{"formula": "a free-standing (100) film of 6 cation layers cut from polar orthorhombic (Pca21) ZrO2", "case": "polar axis c, with 2 NH3 taken up on each face per 26 Å² cell", "xc": "one-shot HSE06 on r2SCAN+rVV10 orbitals and geometries", "remark": "not checked against measurements; sensitive to the arrangement of H; the k-mesh can miss a band edge", "ionisation energy (mean of both faces) [eV]": 5.21}
{"formula": "the reaction CH2NH* → CH2N* + H* on Cu(111)", "xc": "harmonic transition-state theory on RPBE//rev-vdW-DF2", "log10 of the forward rate constant in s⁻¹ (200 °C)": -0.9, "log10 of the forward rate constant in s⁻¹ (300 °C)": 1.5, "log10 of the forward rate constant in s⁻¹ (400 °C)": 3.1, "log10 of the backward rate constant in s⁻¹ (300 °C, per site at unit coverages)": 4.6, "log10 of the reaction probability per collision from the gas (300 °C)": -13.5}
{"formula": "polar Pca2₁ phase of ZrO₂ with 6.25 cat.% Y and compensating vacancies on 1.56% of O sites", "case": "(001) film, -2% biaxial strain, Zr₃₀Y₂O₆₃ SQS cell, single domain, axis 1 = long axis, axis 3 ∥ P (fluorite reference)", "xc": "DFT (LDA)", "remark": "not checked against measurements", "elastic constant C11 [GPa]": 428, "elastic constant C22 [GPa]": 387, "elastic constant C33 [GPa]": 409, "elastic constant C23 [GPa]": 151, "elastic constant C13 [GPa]": 154, "elastic constant C12 [GPa]": 210}
{"formula": "gaseous Zr(allyl)Cl3", "case": "name: (allyl)trichlorozirconium", "xc": "ωB97M-V//ωB97X-D3(BJ)", "Zr 4d share of the extra electron's orbital in the relaxed anion [%]": 50, "C 2p share of the extra electron's orbital in the relaxed anion [%]": 25, "Cl 3p share of the extra electron's orbital in the relaxed anion [%]": 12, "H 1s share of the extra electron's orbital in the relaxed anion [%]": 4, "share of the extra electron's orbital in the relaxed anion that lies outside the free atoms' occupied shells [%]": 8, "root-mean-square radius of the extra electron's orbital in the relaxed anion [Å]": 1.9}
{"formula": "t-phase HfO₂ (P42/nmc) with 6.25% Al (cation-site basis) and 1.56% compensating O vacancies (O-site basis)", "case": "in-plane lattice fixed to the polar phase's (001) plane at +2% biaxial strain, most stable orientation of this phase, one Hf₃₀Al₂O₆₃ special quasirandom structure", "xc": "DFT (LDA)", "remark": "the same calculation in r2SCAN+rVV10 missed its lab check; the tetragonal cell is distorted, and is tetragonal only on average", "mean static permittivity (at fixed strain)": 29.9, "static permittivity normal to the film (at fixed strain, with its fourfold axis in the film's plane)": 34.8, "lowest principal static permittivity (at fixed strain)": 20.7, "middle principal static permittivity (at fixed strain)": 34.1, "highest principal static permittivity (at fixed strain)": 35.0}
{"formula": "cubic BAs", "sg": "F4̄3m, No. 216", "xc": "DFT-PBEsol", "on-site force constant of As (in any direction) [eV/Å²]": 19.5}
{"formula": "nitrided SiO₂ on Si(001)", "case": "Si dangling bond (backed by three Si, a model of the Pb1 centre) near the interface, 0.6 Å deep in Si, measured from interface 2", "xc": "DFT-HSE06", "remark": "one site in one model; one charge is only metastable; this method failed its lab check", "vertical level above valence band of Si (charge +1 to 0) [eV]": 0.23, "relaxation energy after the vertical transition (charge +1 to 0) [eV]": 0.35, "mass-weighted displacement ΔQ between the charge states (+1/0) [amu^½ Å]": 2.8}
{"formula": "gaseous Cr(triaz)3", "case": "triaz: 1,3-diisopropyltriazenido", "xc": "ωB97M-V//PBE0-D3(BJ)", "ground-state spin multiplicity": 4}
{"formula": "phosphosilicate glass with one P to eight Si (modelled as Si32P4O74)", "case": "reaction P-O + H2O → P-OH + H-O of one molecule with one P-O bond, at one 1.59 Å bond picked as typical, with the attacked P bonded to 4 O, and the leaving O to 2 P at an angle of 133° to the bond, with the molecule beside it, before it reacts", "xc": "r2SCAN+rVV10", "remark": "the glass is a bond-switching model", "distance from the attacked P to the leaving O [Å]": 1.59, "distance from the attacked P to the molecule's O [Å]": 3.64, "distance from the molecule's O to the transferred H [Å]": 0.97, "distance from the leaving O to the transferred H [Å]": 3.85}
{"formula": "gas-phase ion-pair formation e⁻ + TiCl4(PMe3) → TiCl4⁻ + PMe3⁺ + e⁻", "xc": "r2SCAN-D4//ωB97X-D3(BJ)", "remark": "not checked against measurements", "thermochemical threshold energy at 0 K [eV]": 5.90}
{"formula": "bare GaAs(110)", "case": "Hf atom (in Cl3Hf; bonded to 3 Cl, and to As of the surface) of the adsorbed product of the step HfCl4 → HfCl3* + Cl*, coverage 0.74 per nm²", "xc": "r2SCAN+rVV10", "remark": "the product may have lower forms", "shortest bond length Hf-Cl [Å]": 2.28, "longest bond length Hf-Cl [Å]": 2.33, "bond length Hf-As (to the surface) [Å]": 2.59, "height above the adsorbate-free surface's top heavy atom [Å]": 1.8}
{"formula": "a free-standing (011) film of 8 cation layers cut from polar orthorhombic (Pca21) Hf0.5Zr0.5O2", "case": "polar axis c, Hf and Zr in alternate planes, with 1 × (O replaced by NH) on each face per 37 Å² cell, faces named by its polarization as cut", "xc": "r2SCAN+rVV10", "remark": "not checked against measurements; the film left that phase as it relaxed, and what it became depends on the search", "effective coordination number in cation layer 7 (counted from the polarization's positive face)": 6.4, "effective coordination number in cation layer 8 (counted from the polarization's positive face)": 5.6}
{"formula": "polar Pca2₁ phase of Hf₀.₅Zr₀.₅O₂ with 3.12 cat.% Mg and compensating vacancies on 1.56% of O sites", "case": "(111) film, +3% biaxial strain, Zr₁₆Hf₁₅MgO₆₃ SQS cell, single domain, axis 1 = long axis, axis 3 ∥ P (fluorite reference)", "xc": "r2SCAN+rVV10", "remark": "not checked against measurements", "piezoelectric constant d33,f of a clamped film (along its normal) [pm/V]": 3.42}
{"formula": "La2NiGa10", "sg": "I4/mmm", "case": "r2SCAN structure", "xc": "DFT-HSE06", "mean Fermi velocity [×10⁵ m/s]": 7.80}
{"formula": "amorphous multicomponent oxide with In, Ga and Zn cations in a mole ratio of 1:3:2", "case": "O atom (bonded to 1 In, 1 Ga and 2 Zn; 3.06 Å from the defect) at interstitial H (charge -1; as H on metal; nearest metals Zn at 1.6 Å, Ga at 1.8 Å, Zn at 2.8 Å, Zn at 2.9 Å and Ga at 2.9 Å)", "xc": "LAK on r2SCAN geometries", "remark": "such values missed their lab check; a learned potential made the glass; usually not the lowest form at this charge", "quadrupole coupling C_Q of ¹⁷O [MHz]": -1.55}
{"formula": "unsupported (001) nanosheet comprising 6 cationic layers of m-HfO₂ (P21/c)", "case": "adsorbate density 1 NH₃/26 Å² on each face", "xc": "one-shot HSE06 on r2SCAN+rVV10 orbitals and geometries", "remark": "this method missed its lab check; sensitive to the arrangement of H; the k-mesh can miss a band edge", "ionisation energy (from the bulk band edge, face with the higher vacuum level) [eV]": 7.26, "ionisation energy (from the bulk band edge, face with the lower vacuum level) [eV]": 7.08}
{"formula": "amorphous In-Ga-Zn oxide (In:Ga:Zn = 1:1:2)", "case": "O atom (bonded to 2 In and 1 Ga; 3.17 Å from the defect) at an O vacancy holding one H (charge +1; as H on metal; the missing O was bonded to 1 In, 1 Ga and 2 Zn; nearest metals Zn at 1.9 Å, Zn at 1.9 Å, In at 2.3 Å, Ga at 2.9 Å and Ga at 3.6 Å)", "xc": "LAK on r2SCAN geometries", "remark": "such values missed their lab check; a learned potential made the glass", "quadrupole coupling C_Q of ¹⁷O [MHz]": 4.35}
{"formula": "adatom of O on free-standing pentagonal monolayer PdS₂", "xc": "rev-vdW-DF2", "most stable charge with Fermi level in mid gap [e]": 0.00}
{"formula": "amorphous Al₂O₃ with 7.2 OH per 100 Å² of surface", "case": "reaction O-H* + MoOCl4 → O-MoOCl3* + HCl at a full inhibitor layer of acetylacetone (enol) (bound by Hacac + OH* → C5H7O2* + H2O; 3.6 per nm²), surface cell area 1.11 nm², p = 10 Pa", "xc": "transition-state theory on optB88-vdW//r2SCAN+rVV10", "remark": "not checked against measurements; from a constrained structure, not a true saddle; one patch of a glass that a learned potential made; the slab has a lower form; with estimated vibrations", "log10 of the reaction probability per collision (400 °C)": -12.2}
{"formula": "amorphous multicomponent oxide with In, Ga and Zn cations in a mole ratio of 3:1:2", "case": "O atom (bonded to 1 In, 1 Ga and 1 Zn; 2.95 Å from the defect) at interstitial H (charge +1; as a hydroxyl; nearest metals Ga at 2.7 Å, In at 2.8 Å, In at 2.8 Å, In at 2.8 Å and Zn at 2.9 Å)", "xc": "DFT-r2SCAN", "remark": "not checked against measurements; a learned potential made the glass; includes a lasting rearrangement of the glass; without the cell's charged background, about 0.2 eV higher per unit of positive charge; with the core hole its sign may differ", "initial-state O 1s binding-energy shift (relative to its element's mean in the defect-free film) [eV]": 0.28, "initial-state O 1s binding-energy shift (relative to the same atom without the defect) [eV]": -0.15}
{"formula": "α-GeSe", "case": "Ti_Ge", "xc": "r2SCAN+rVV10 with HSE06 band edges", "remark": "unreliable, as a larger cell changes the relaxation energy greatly; this method missed its lab check on levels", "relaxation energy (electron capture at charge +1) [eV]": 0.15, "mean phonon energy (electron capture at charge +1) [meV]": 19}
{"formula": "bare Ru(0001)", "case": "surface Ru atom (bonded to 9 Ru, and to Cl and Ta of the adsorbate; level with the adsorbate-free surface's top heavy atom) beside the adsorbed product of the step TaCl5 → TaCl4* + Cl*, coverage 0.99 per nm²", "xc": "RPBE ΔSCF on r2SCAN+rVV10 geometries", "remark": "its lab check passed, but had no case like this; the product may have lower forms", "core-level Ru 3d5/2 binding energy (from the Fermi level, calibrated to one measured line) [eV]": 279.76, "core-level Ru 3d5/2 binding-energy shift (relative to the substrate's own line) [eV]": -0.24}
{"formula": "aqueous cleavage of the Hf-O bond of Hf(OH)3-OTi(OH)3 (a cluster model of doped or mixed HfO2) by OH⁻", "case": "with 3 extra water molecules treated explicitly, 1 mol L⁻¹ etchant, via hydrolysis", "xc": "r2SCAN-D4/SMD//B3LYP-D4", "remark": "this method missed its lab check; the metal has fewer neighbors than in many solids, so may react far more easily than its film; the metal may hold too few waters; ωB97M-V's barriers on metals are below measured ones; forms with a further bridge, which can be much lower, were left out", "Gibbs energy barrier at 25 °C (largest rise from the reactants or any minimum reached first) [kJ/mol]": 64.1, "log10 of the Eyring rate per bond in s⁻¹ (25 °C, 1 mol/L of etchant)": 1.6}
{"formula": "reaction ReCl₂(g) + e⁻ → ReCl(g) + Cl⁻(g)", "xc": "CCSD(T)//ωB97X-D3(BJ)", "remark": "not checked against measurements; a ground state's spin is unsure", "thermochemical threshold energy at 0 K [eV]": 0.89}